Q: What does PBEsol+DMFT give for FeCo3Si2 (space group C2/m, monoclinic) (at 7.5 GPa)?
A: The largest lasting moment of a d shell in the paramagnet is 2.119 μB and the largest instantaneous moment of a d shell is 2.435 μB.

Task: estimate the HSE06 result for Hg2PoTe (space group P4/mmm, tetragonal).
Answer: lowest optical phonon at the zone centre (negative if imaginary) 20.76 cm⁻¹

Q: What does revTPSS give for Ba2TlNbO6 (space group R-3, rhombohedral) (remark: doubtful: it includes the strain energy of another functional's geometry)?
A: The formation energy is -2.40 eV/atom.

Q: What does rev-vdW-DF2 give for V2Hf2S5Se3 (space group Pm, monoclinic)?
A: The mean distance from the Hf site to its 6 nearest neighbours is 2.568 Å.